[r2SCAN shifted to the HSE06 gap] europium lutetium fluoride (EuLuF5) [C2/c, No. 15]: photon energy at which the direct absorption coefficient reaches 1 μm⁻¹ = 4.17 eV, calculated excess of the optical onset over the energy gap = 0.55 eV, photon energy at which the direct absorption coefficient reaches 10 μm⁻¹ = 5.16 eV, 589 nm absorption coefficient due to k-conserving transitions = 0.00 per μm, photovoltaic efficiency limit of a 0.5 μm film from direct optical transitions = 0.0 %
[r2SCAN+rVV10] KBBr4 [Pmn21]: 3p orbital population per K atom (occupied states) = 6.0, VBM-referenced center of mass of the occupied K 3p partial DOS = -12.20 eV, 2p orbital population per B atom (occupied states) = 2.2, 4p orbital population per Br atom (occupied states) = 5.3, VBM-referenced center of mass of the occupied Br 4p partial DOS = -1.61 eV
[DFT (r2SCAN)] lanthanum platinum aluminum nitride (LaPtAlN) [P4/nmm, No. 129]: Al–N nearest-neighbor distance = 1.86 angstrom, La–N nearest-neighbor distance = 2.37 angstrom, Pt–Al nearest-neighbor distance = 2.46 angstrom
[DFT (r2SCAN)] zirconium gallium selenide (Zr5Ga2Se2) [Cmce, No. 64]: Drude plasma frequency = 1.96 eV, RMS Fermi velocity = 2.91 ×10⁵ m/s, λ × ρ0 = 40.3 ×10⁻¹⁶ Ω m², ωp,min = 1.84 eV, largest intraband plasma frequency = 2.16 eV, best-axis ρλ = 34.3 ×10⁻¹⁶ Ω m²
[DFT (r2SCAN)] intermetallic Sc3Co2Ni [P4/mmm, No. 123]: mean Bader basin volume V_Bader of Sc = 10.8 Å³, mean Bader basin volume V_Bader of Co = 20.3 Å³, mean Bader basin volume V_Bader of Ni = 20.3 Å³
[r2SCAN+rVV10] rubidium protactinium neptunium telluride (Rb3Pa2NpTe6) [C2/m, No. 12]: largest on-site spin moment (sphere-integrated) = 3.95 μ_B
[hybrid DFT (HSE06)] C2H4CdIN5 [P21/c]: calculated lowest direct bandgap = 4.64 eV, calculated band gap in the presence of spin-orbit coupling = 4.52 eV, calculated direct gap Eg,dir with spin-orbit coupling included = 4.61 eV
[DFT (r2SCAN)] LiHg2(NO3)2 [C2/m, No. 12]: N–O nearest-neighbor distance = 1.23 angstrom, Li–O nearest-neighbor distance = 2.08 angstrom, dNN(Hg–Hg) = 2.75 angstrom